Computed values

elemental silicon-I, silicon self-interstitial, total spin moment of 1 μB in the +1 charge state and 0 μB in the 0 charge state, with a metastable structure in the +1 charge state
functional: HISS
remark: one charge is never the lowest (negative U); one vibration describes it poorly; such values missed their lab check
Huang–Rhys factor in charge state +1, starting from the geometry of charge state 0: 25
effective phonon energy ħΩ in charge state +1, along the +1/0 configuration coordinate: 14 meV
Huang–Rhys factor in charge state 0, starting from the geometry of charge state +1: 25
effective phonon energy ħΩ in charge state 0, along the +1/0 configuration coordinate: 16 meV
luminescence band width at 0 K for capture of an electron by the defect with charge +1: 0.14 eV
photoluminescence linewidth at 0 K for recombination of a valence-band hole with the defect in charge state 0: 0.12 eV

baddeleyite (zirconium(IV) oxide), carbon-on-oxygen substitution, O site with 3 Zr ligands, mean bond length 2.09 Å, net spin moment 1 μB when the charge is +3 and 2 μB when it is +2
functional: HSE06 hybrid DFT
remark: it has rearranged away from the named sites; one charge is never the lowest (negative U); the spin is unsure; one vibration describes it poorly; such values missed their lab check
Huang–Rhys factor in charge state +3, starting from the geometry of charge state +2: 25
effective phonon energy ħΩ in charge state +3, along the +3/+2 configuration coordinate: 82 meV
effective phonon energy ħΩ in charge state +2, along the +3/+2 configuration coordinate: 33 meV

beta-trisilicon tetranitride (#176), defect pair of a carbon-on-silicon substitution and a germanium-on-silicon substitution, total spin moment of 0 μB in the -2 charge state and 1 μB in the -3 charge state, with a metastable structure in the -2 charge state
functional: HSE06 hybrid DFT
remark: one charge is never the lowest (negative U); one vibration describes it poorly; such values missed their lab check
Huang–Rhys factor in charge state -2, starting from the geometry of charge state -3: 25
effective phonon energy ħΩ in charge state -2, along the -2/-3 configuration coordinate: 59 meV
effective phonon energy ħΩ in charge state -3, along the -2/-3 configuration coordinate: 53 meV
photoluminescence linewidth at 0 K for recombination of a valence-band hole with the defect in charge state -3: 0.41 eV

ordered Hf0.5Zr0.5O2 (#7), nitrogen at an interstitial site, total spin moment of 0 μB in the +5 charge state and 1 μB in the +4 charge state, with a metastable structure in the +4 charge state
functional: r2SCAN meta-GGA
remark: a lower electronic state was found; one charge is never the lowest (negative U); an unsure charge correction; one vibration describes it poorly; one charge would lose its carrier to a band; a lower structure may be missing; from an extrapolated curve; such values missed their lab check
Huang–Rhys factor in charge state +4, starting from the geometry of charge state +5: 120

zinc-blende GaAs (F-43m), S on As's site next to a vacancy of As, net spin 0 μB at charge +2 and 1 μB at charge +1
functional: r2SCAN meta-GGA
remark: one charge is never the lowest (negative U); the pair isn't bound at some charges; one vibration describes it poorly; such values missed their lab check
Huang–Rhys factor in charge state +2, starting from the geometry of charge state +1: 45
effective phonon energy ħΩ in charge state +2, along the +2/+1 configuration coordinate: 12 meV
Huang–Rhys factor in charge state +1, starting from the geometry of charge state +2: 33
effective phonon energy ħΩ in charge state +1, along the +2/+1 configuration coordinate: 15 meV

wurtzite zinc monoxide, bismuth-on-zinc substitution, spin magnetic moments of 0 and 1 μB in charge states +3 and +2, respectively
functional: DD-r2SCAN
remark: one vibration describes it poorly; such values missed their lab check
Huang–Rhys factor in charge state +3, starting from the geometry of charge state +2: 35
effective phonon energy ħΩ in charge state +3, along the +3/+2 configuration coordinate: 28 meV
Huang–Rhys factor in charge state +2, starting from the geometry of charge state +3: 37
effective phonon energy ħΩ in charge state +2, along the +3/+2 configuration coordinate: 29 meV
luminescence band width at 0 K for capture of an electron by the defect with charge +3: 0.37 eV

monoclinic indium gallium zinc oxide (#10), defect pair of antisite zinc on the gallium sublattice and a gallium vacancy, cation-ordered structure, total magnetic moment 2 μB for q = 0 and 1 μB for q = -1
functional: HSE06 hybrid DFT
remark: one vibration describes it poorly; such values missed their lab check
Huang–Rhys factor in charge state 0, starting from the geometry of charge state -1: 51
effective phonon energy ħΩ in charge state 0, along the 0/-1 configuration coordinate: 22 meV
Huang–Rhys factor in charge state -1, starting from the geometry of charge state 0: 49
effective phonon energy ħΩ in charge state -1, along the 0/-1 configuration coordinate: 33 meV

zinc-blende ZnSe, antisite selenium on the zinc sublattice, spin magnetic moments of 0 and 1 μB in charge states 0 and -1, respectively
functional: HISS
remark: a lower electronic state was found; one vibration describes it poorly; such values missed their lab check
Huang–Rhys factor in charge state 0, starting from the geometry of charge state -1: 83
effective phonon energy ħΩ in charge state 0, along the 0/-1 configuration coordinate: 13 meV
Huang–Rhys factor in charge state -1, starting from the geometry of charge state 0: 100
effective phonon energy ħΩ in charge state -1, along the 0/-1 configuration coordinate: 11 meV
photoluminescence linewidth at 0 K for recombination of a valence-band hole with the defect in charge state -1: 0.26 eV

wurtzite aluminium nitride, defect pair of a zinc-on-aluminum substitution and hydrogen at an interstitial site, total spin moment of 0 μB in the 0 charge state and 1 μB in the -1 charge state, with a metastable structure in the 0 charge state
functional: HSE06 hybrid DFT
remark: one charge is never the lowest (negative U); one vibration describes it poorly; such values missed their lab check
Huang–Rhys factor in charge state 0, starting from the geometry of charge state -1: 100
effective phonon energy ħΩ in charge state 0, along the 0/-1 configuration coordinate: 40 meV
effective phonon energy ħΩ in charge state -1, along the 0/-1 configuration coordinate: 42 meV
photoluminescence linewidth at 0 K for recombination of a valence-band hole with the defect in charge state -1: 0.48 eV

A-type lanthanum sesquioxide, germanium-on-lanthanum substitution, spin magnetic moments of 0 and 1 μB in charge states -1 and -2, respectively
functional: r2SCAN meta-GGA
remark: one charge is never the lowest (negative U); one vibration describes it poorly; such values missed their lab check
Huang–Rhys factor in charge state -1, starting from the geometry of charge state -2: 71
effective phonon energy ħΩ in charge state -1, along the -1/-2 configuration coordinate: 24 meV
effective phonon energy ħΩ in charge state -2, along the -1/-2 configuration coordinate: 18 meV

quartz (silicon(IV) oxide) (#154), defect pair of a phosphorus-on-silicon substitution and hydrogen at an interstitial site, total spin moment of 1 μB in the +1 charge state and 0 μB in the 0 charge state, with a metastable structure in the 0 charge state
functional: HSE06 hybrid DFT
remark: it has rearranged away from the named sites; one charge is never the lowest (negative U); one vibration describes it poorly; such values missed their lab check
Huang–Rhys factor in charge state +1, starting from the geometry of charge state 0: 22
effective phonon energy ħΩ in charge state +1, along the +1/0 configuration coordinate: 76 meV
Huang–Rhys factor in charge state 0, starting from the geometry of charge state +1: 24
effective phonon energy ħΩ in charge state 0, along the +1/0 configuration coordinate: 80 meV
luminescence band width at 0 K for capture of an electron by the defect with charge +1: 0.64 eV
photoluminescence linewidth at 0 K for recombination of a valence-band hole with the defect in charge state 0: 0.60 eV

zircon-type hafnium(IV) silicate, nitrogen-on-oxygen substitution, spin magnetic moments of 0 and 1 μB in charge states +1 and 0, respectively
functional: HISS
remark: one charge is never the lowest (negative U); the same atoms are lower as another defect; the spin is unsure; a lower electronic state was found; one vibration describes it poorly; such values missed their lab check
Huang–Rhys factor in charge state +1, starting from the geometry of charge state 0: 31
effective phonon energy ħΩ in charge state +1, along the +1/0 configuration coordinate: 75 meV
Huang–Rhys factor in charge state 0, starting from the geometry of charge state +1: 140
effective phonon energy ħΩ in charge state 0, along the +1/0 configuration coordinate: 37 meV

bixbyite diindium trioxide (#206), defect pair of a gallium-on-indium substitution and an indium vacancy, at In sites with 6 O neighbors (average 2.19 Å) and 6 O neighbors (average 2.19 Å), spin moment 0 μB in the -1 charge state and 1 μB in the -2 charge state, with the -1 charge state in a metastable structure
functional: DD-r2SCAN
remark: a lower electronic state was found; one charge is never the lowest (negative U); one vibration describes it poorly; from an extrapolated curve; such values missed their lab check
Huang–Rhys factor in charge state -2, starting from the geometry of charge state -1: 140

cuprite red copper oxide, chlorine-on-oxygen substitution, total spin moment of 1 μB in the 0 charge state and 0 μB in the -1 charge state, with a metastable structure in the 0 charge state
functional: HSE06 hybrid DFT
remark: it has rearranged away from the named sites; one charge is never the lowest (negative U); one vibration describes it poorly; such values missed their lab check
Huang–Rhys factor in charge state 0, starting from the geometry of charge state -1: 30
effective phonon energy ħΩ in charge state 0, along the 0/-1 configuration coordinate: 8 meV
Huang–Rhys factor in charge state -1, starting from the geometry of charge state 0: 28
effective phonon energy ħΩ in charge state -1, along the 0/-1 configuration coordinate: 7 meV
luminescence band width at 0 K for capture of an electron by the defect with charge 0: 0.13 eV
photoluminescence linewidth at 0 K for recombination of a valence-band hole with the defect in charge state -1: 0.13 eV

zinc-blende gallium monophosphide (#216), gallium self-interstitial, spin magnetic moments of 0 and 1 μB in charge states +1 and 0, respectively
functional: HISS
remark: one charge is never the lowest (negative U); one vibration describes it poorly; from an extrapolated curve; such values missed their lab check
Huang–Rhys factor in charge state 0, starting from the geometry of charge state +1: 61

α-aluminum(III) oxide (#167), tungsten-on-aluminum substitution, spin magnetic moments of 1 and 0 μB in charge states -2 and -3, respectively
functional: HSE06 hybrid DFT
remark: one charge is never the lowest (negative U); one vibration describes it poorly; a lower state was found; such values missed their lab check
Huang–Rhys factor in charge state -2, starting from the geometry of charge state -3: 41
effective phonon energy ħΩ in charge state -2, along the -2/-3 configuration coordinate: 36 meV
Huang–Rhys factor in charge state -3, starting from the geometry of charge state -2: 35
effective phonon energy ħΩ in charge state -3, along the -2/-3 configuration coordinate: 37 meV
photoluminescence linewidth at 0 K for recombination of a valence-band hole with the defect in charge state -3: 0.57 eV